DFT results

C$_{15}$H$_6$F$_4$INO (P2$_1$, monoclinic) by r2SCAN+rVV10 shifted to the HSE06 gap -> refractive index at 589 nm (at 13° from a) 1.82, refractive index at 589 nm (along b) 1.88, refractive index at 589 nm (at 13° from c) 2.11
BaZnMnF7 (P21/c) by r2SCAN+U -> other spins edge below the valence band top 0.99 eV, other spins edge above the conduction band bottom 2.17 eV
La$_2$I$_5$ (P2$_1$/m, monoclinic) by r2SCAN+rVV10 -> energy of formation -1.73 eV/atom
Ga$_3$Au$_8$La$_3$ (C2/m, monoclinic) by r²SCAN -> elastic constant (C44) 29.1 GPa, elastic constant (C55) 24.3 GPa, elastic constant (C66) 35.9 GPa, elastic constant (C15) -4.1 GPa, elastic constant (C25) -8.4 GPa, elastic constant (C35) 4.4 GPa